* ordered Sn0.5Si0.5O2 (P2), uniaxially strained by -1.5% along [100]: PBE+D3(BJ) reciprocal of the direction-averaged inverse hole effective mass 4.235 m_e
* ScTaO4 (I-4m2): GGA-PBE isotropic shear modulus μ (Hill approximation) 56.36 GPa, VRH Young's modulus 152.1 GPa, C11 372.8 GPa, C12 95.86 GPa, C13 116.4 GPa